Simulation summary

| crystal | case | method | remark | lower limit of the transition-state imaginary frequency [cm-1] | zero-point energy correction to the transition-state energy relative to the separated reactants [eV] |
|---|---|---|---|---|---|
| methylated amorphous SiO2 (a model of SiOCH), with 2.8 Si-CH3 and 1.4 OH per nm² | reaction O-H* + Ru(EtCp)(NC4H4) → O-Ru(EtCp)* + pyrrole (Ru(EtCp)(NC4H4) = (ethylcyclopentadienyl)(pyrrolyl)ruthenium), 1.45 nm² cell | r2SCAN+rVV10 | one patch of a glass that a learned potential made; the slab may have a lower form | 122 | 0.03 |